According to DFT-r2SCAN, tetragonal LaNbGe (space group No. 129) has a field gradient Vzz (La) of -2.69 ×10²¹ V/m², a field gradient's asymmetry (La) of 0.00, a quadrupole coupling size (La) of 13.4 MHz, a highest NQR line (La) of 2.87 MHz, a field gradient Vzz (Nb) of 1.02 ×10²¹ V/m² and a field gradient's asymmetry (Nb) of 0.00.
At the DFT-r2SCAN level, Ba3Sb2O6 (space group C2/m) shows a field gradient Vzz (Sb) of -34.2 ×10²¹ V/m², a field gradient's asymmetry (Sb) of 0.03, a quadrupole coupling size (Sb) of 449 MHz and a highest NQR line (Sb) of 135 MHz.
At the DFT-r2SCAN level, rhombohedral YHfP₂ (space group No. 166) shows a field gradient Vzz (Y) of 0.64 ×10²¹ V/m², a field gradient's asymmetry (Y) of 0.00, a field gradient Vzz (Hf) of -3.43 ×10²¹ V/m², a field gradient's asymmetry (Hf) of 0.00, a quadrupole coupling size (Hf) of 279 MHz and a highest NQR line (Hf) of 59.9 MHz.
According to DFT-r2SCAN, rhombohedral CeAg₂TeO₆ (space group No. 148) has a field gradient Vzz (Ag) of 8.35 ×10²¹ V/m², a field gradient's asymmetry (Ag) of 0.00, a field gradient Vzz (Ce) of -0.24 ×10²¹ V/m², a field gradient's asymmetry (Ce) of 0.00, a field gradient Vzz (Te) of -0.47 ×10²¹ V/m² and a field gradient's asymmetry (Te) of 0.00.
According to r²SCAN+rVV10, C8H14NO7V (space group P-1) has a field gradient Vzz (N) of 0.30 ×10²¹ V/m², a field gradient's asymmetry (N) of 0.63, a quadrupole coupling size (N) of 0.148 MHz, a highest NQR line (N) of 0.135 MHz, a field gradient Vzz (V) of -5.18 ×10²¹ V/m² and a field gradient's asymmetry (V) of 0.50.
At the r²SCAN+U level, orthorhombic Ca₂PuO₄ (space group No. 55) shows a field gradient Vzz (Ca) of -1.90 ×10²¹ V/m², a field gradient's asymmetry (Ca) of 0.85, a quadrupole coupling size (Ca) of 1.87 MHz and a highest NQR line (Ca) of 0.370 MHz.
At the DFT-r2SCAN level, rhombohedral Y₆RuO₁₂ (space group No. 148) shows a field gradient Vzz (Y) of -13.9 ×10²¹ V/m², a field gradient's asymmetry (Y) of 0.52, a field gradient Vzz (Ru) of -9.67 ×10²¹ V/m², a field gradient's asymmetry (Ru) of 0.60, a quadrupole coupling size (Ru) of 108 MHz and a highest NQR line (Ru) of 30.4 MHz.
According to r²SCAN+U, rhombohedral Ag₃PuCl₆ (space group No. 148) has a field gradient Vzz (Cl) of 4.09 ×10²¹ V/m², a field gradient's asymmetry (Cl) of 0.79, a quadrupole coupling size (Cl) of 8.08 MHz and a highest NQR line (Cl) of 4.44 MHz.
According to DFT-r2SCAN, ScZr9Al2 (space group P4/mmm) has a field gradient Vzz (Sc) of -0.82 ×10²¹ V/m², a field gradient's asymmetry (Sc) of 0.00, a quadrupole coupling size (Sc) of 4.38 MHz, a highest NQR line (Sc) of 0.939 MHz, a field gradient Vzz (Al) of 0.21 ×10²¹ V/m² and a field gradient's asymmetry (Al) of 0.00.
At the r²SCAN+rVV10 level, tetragonal SrCrC (space group No. 129) shows a field gradient Vzz (Sr) of -8.05 ×10²¹ V/m², a field gradient's asymmetry (Sr) of 0.00, a quadrupole coupling size (Sr) of 59.4 MHz, a highest NQR line (Sr) of 9.90 MHz, a field gradient Vzz (Cr) of 8.99 ×10²¹ V/m² and a field gradient's asymmetry (Cr) of 0.00.
At the DFT-r2SCAN level, tetragonal BaPd₄In₂ (space group No. 140) shows a field gradient Vzz (Ba) of 15.6 ×10²¹ V/m², a field gradient's asymmetry (Ba) of 0.00, a quadrupole coupling size (Ba) of 89.1 MHz, a highest NQR line (Ba) of 44.6 MHz, a field gradient Vzz (Pd) of 7.60 ×10²¹ V/m² and a field gradient's asymmetry (Pd) of 0.56.
At the DFT-r2SCAN level, monoclinic Fe₂Co₂Ni₃ (space group No. 12) shows a field gradient Vzz (Fe) of 0.58 ×10²¹ V/m², a field gradient's asymmetry (Fe) of 0.62, a field gradient Vzz (Co) of 2.18 ×10²¹ V/m², a field gradient's asymmetry (Co) of 0.30, a quadrupole coupling size (Co) of 22.1 MHz and a highest NQR line (Co) of 4.70 MHz.